First-principles data

cubic Na₃SbSe₄ by r²SCAN and r²SCAN+rVV10 (remark: signs depend on the cell's orientation) => ionic Pockels tensor component r41^ion -0.82 pm/V